Simulation summary

At the PET-OMat-S (machine-learned potential) level, ordered Mg$_{0.25}$Cd$_{0.75}$Te (space group No. 121) (biaxial ε$_∥$ = +1.5%, (110) plane) shows a V/N of 36.5 Å³ per atom. At the r²SCAN level, Pd$_2$NiSb$_4$ (palladium nickel antimonide) (space group No. 166) shows a near-Fermi-level density of states (DOS, window half-width ≈ 0.2 eV) of 0.498 states/eV per atom. According to HSE, GdNiSi (gadolinium nickel silicide) (space group No. 109) has a near-Fermi-level density of states (DOS, window half-width ≈ 0.2 eV) of 0.517 states/eV per atom, a spin polarisation near the Fermi level of 11.34 % and a highest spin moment of any atom of 7.079 μB. According to HSE, NpCl$_3$ (neptunium chloride) (space group No. 176) (under uniaxial strain of +1.5% in the [0001] direction, other dimensions fixed) has a threshold energy for strong absorption (10 per micrometer) of 3.336 eV, a reflectivity at 589 nm of 14.71 %, a refractive index at 589 nm of 2.244, a k at 589 nm of 0.000, a refractive index at 193 nm of 2.278 and a k at 193 nm of 0.309. According to GGA-PBEsol, CoPtAs (cobalt platinum arsenide) (space group No. 216) (remark: without LO-TO splitting) has a top zone-centre optical mode of 237 cm^-1. At the GGA-PBEsol level, Au$_3$InSnBi intermetallic (space group No. 146) shows a formation enthalpy of -0.08 eV atom⁻¹. According to GGA-PBEsol, Li$_2$RaTiSe$_4$ (lithium radium titanium selenide) (space group No. 121) has a second-order elastic constant C$_{13}$ of 23.04 GPa, a second-order elastic constant C$_{33}$ of 49.94 GPa, a second-order elastic constant C$_{44}$ of 10.62 GPa, a ν$_H$ of 0.331, a polycrystalline P-wave velocity of 3.338 km/s and a v$_t$ (polycrystal) of 1.679 km/s. According to GGA-PBEsol, Cs2SbF6 (space group Fm-3m) has a formation enthalpy of -2.55 eV atom⁻¹. At the r2SCAN+rVV10 level, V$_4$WC$_4$P (space group No. 166) shows a V/N of 10.1 Å³ per atom. At the MACE-MPA-0 (machine-learned potential) level, TiNb$_3$W$_3$Al intermetallic (space group No. 146) (ε_[11$\bar{2}$0] = +1.5%, uniaxial) shows a V/N of 16.9 Å³ per atom. According to MACE-MPA-0 (machine-learned potential), ZrCuGe (zirconium copper germanide) (space group No. 129) has a lowest q = 0 optical phonon frequency ν$_{opt}$ (minus sign if imaginary) of 90.01 cm^-1. According to SevenNet-0 (machine-learned potential), Dy$_4$SnSiS$_2$ (space group No. 119) has a second-order elastic constant C$_{44}$ of 5.37 GPa and a ν$_H$ of 0.361. At the r²SCAN level, VRe$_8$ intermetallic (space group No. 139) (at the lattice parameters of VW$_8$) shows a near-Fermi-level density of states (DOS, window half-width ≈ 0.2 eV) of 0.971 states/eV per atom. According to HSE06+BSE, A-type Y$_2$O$_3$ (space group No. 164) (ε_[1$\bar{1}$00] = -2.4%, uniaxial) has a n at 589 nm including e–h interaction of 2.162. Experiment gives unstrained Y2O3 (cubic, Ia-3) a refractive index of 1.859 (ceramic, at 4000 nm). According to GGA-PBEsol, UPt (space group Cmcm) (+1.2% biaxial strain in the (001) plane) (remark: doubtful: a label or description may not fit the structure that was computed) has a lowest q = 0 optical phonon frequency ν$_{opt}$ (minus sign if imaginary) of 64.69 cm^-1. According to GGA-PBEsol, Ba$_2$SrZr$_2$HfO$_9$ (space group No. 164) has a computed E$_{gap}$ of 3.30 eV.